According to r2SCAN meta-GGA, the (211) surface of K3BaMg8Ga3F24 (Pm-3m) has an E_surf of 0.82 J m⁻².
According to r²SCAN+U, LaGdTi2O7 (P21) has a B0 of 163 GPa.
According to r2SCAN meta-GGA, Sc2IrAl (F-43m) has a volume per atom of 16.9 Å3/atom.
At the r²SCANh level, Li2WO4 (lithium tungstate) (C2) shows a net spin moment of 0.00 μB per atom.